compound & symmetry & system & method & result \\
\hline
InCuFe$_2$S$_4$ & I$\bar{4}$2m & with the lattice vectors of InCuFe$_2$Se$_4$ & OFR2 & DOS within ~0.2 eV of E$_F$ 0.451 states/eV per atom; highest spin moment of any atom 3.205 μ_B \\
Ca$_2$AlSbO$_6$ & Fm$\bar{3}$m & - & GGA-PBEsol & theoretical energy band gap 2.68 eV \\
Rb$_2$TiCl$_5$ & P4/mmm & - & GGA-PBEsol & DOS within ~0.2 eV of E$_F$ 0.314 states/eV per atom; spin polarization around the Fermi energy 100 %; highest spin moment of any atom 0.733 μ_B \\
Cu$_4$ScInAl$_2$S$_4$Se$_4$ & C2 & (100) biaxial strain, ε = -1% & r2SCAN meta-GGA & electron effective mass m* 0.22 m_e \\